First-principles data

compound  space group  functional  remark  formation energy from the elements [eV/atom]
Zr2NbN3  P-3m1, no. 164  PBE  -  -1.51
RuCo2NiSi8  R3m, no. 160  MACE-MPA-0 (machine-learned potential)  -  -0.41
Ge2SnSe2Te  Imm2, no. 44  PET-MAD-S 1.6 (machine-learned potential)  -  -0.18
AlP2N3  Fmm2, no. 42  optB88-vdW  -  0.08
BaZrIn6  P4/mmm, no. 123  PBE  -  -0.23
LiHgC12  P6/mmm  PBE  -  -0.12
Sn4PbSi3  Pmm2, no. 25  LAK  doubtful: it includes the strain energy of another functional's geometry  0.25
AlB2N3  R-3c  SCAN  doubtful: it includes the strain energy of another functional's geometry  -1.22